Calculated properties

Calculations on K₂CaH₃F (Immm) with AK13 yield an effective mass of electrons of 1.71 m₀. Calculations on SrMg2PAs (I4mm) with DFT (r2SCAN) yield an effective mass of electrons of 0.29 m₀. Calculations on BaSnO2 (Pmmn) with WC (remark: doubtful) yield an effective mass of electrons of 1.05 m₀. Calculations on magnesium indium oxide (Mg₃In₂O₆) (R3m) with PBEsol+D3 yield an effective mass of electrons of 0.27 m₀. Calculations on calcium zirconium oxide (Ca₂ZrO₄) (Pbam) with r2SCAN+D3(BJ)-ATM yield an effective mass of electrons of 0.96 m₀. Calculations on TlLiCu2Br4 (I222) with DFT-LDA (remark: doubtful) yield an effective mass of electrons of 0.94 m₀. Calculations on barium silver telluride (BaAg₂Te₂) (P3̄m1) with DFT (PBEsol) yield an effective mass of electrons of 0.10 m₀. With v2-sregTM, we obtain for strontium calcium sulfide (SrCa₅S₆) (C2/m) (remark: doubtful) an effective mass of electrons of 0.42 m₀. Calculations on sodium beryllium arsenide (NaBeAs) (P6̄m2) with DFT (PBEsol) (remark: doubtful) yield an effective mass of electrons of 0.38 m₀. With DFT (r2SCAN), we obtain for ZnCdAt₄ (I4̄) ((1+1) SL) an effective mass of electrons of 0.22 m₀. Calculations on magnesium yttrium hafnium oxide (MgY₂HfO₆) (R3) with DFT (PBEsol) yield an effective mass of electrons of 0.54 m₀. With DFT (r2SCAN), we obtain for strontium tin telluride (SrSn₂Te₃) (P3̄m1) an effective mass of electrons of 0.19 m₀. With DFT (PBEsol), we obtain for strontium calcium zinc arsenide (SrCaZnAs₂) (Cmc2₁) an effective mass of electrons of 0.29 m₀. Calculations on AuGaSe2 (P42/m) with DFT (PBEsol) yield an effective mass of electrons of 0.66 m₀. With DFT (r2SCAN), we obtain for InGa4Al3N8 (R3m) an effective mass of electrons of 0.26 m₀. With hybrid DFT (HSE06), we obtain for CsRb₅C₂O₆F₂ (Pm) an effective mass of electrons of 0.56 m₀. With DFT (r2SCAN), we obtain for cesium thallium bismuth fluoride (CsTl₂BiF₆) (R3) an effective mass of electrons of 0.99 m₀. Calculations on indium gallium sulfide (InGaS₂) (C2/c) with DFT (PBEsol) yield an effective mass of electrons of 0.30 m₀. With r2SCAN+SOC, we obtain for La3LuS6 (P3m1) an effective mass of electrons of 0.81 m₀. With rVV10, we obtain for CoPS₄ (C2/m) (remark: doubtful) an effective mass of electrons of 2.52 m₀. Calculations on potassium lead tin arsenide (K₂PbSnAs₂) (P3m1) with DFT (PBEsol) yield an effective mass of electrons of 0.19 m₀. With PBEsol+D3(BJ), we obtain for beryllium mercury zinc selenide (Be₂HgZnSe₄) (P3m1) an effective mass of electrons of 0.09 m₀. Calculations on tin indium bismuth selenide (SnInBiSe) (P3m1) with r2SCAN+D3(BJ) (remark: doubtful: the gap is so narrow that the bands may be inverted) yield an effective mass of electrons of 0.37 m₀. With DFT (PBEsol), we obtain for Ca₂MgPAs (Cmc2₁) an effective mass of electrons of 0.34 m₀.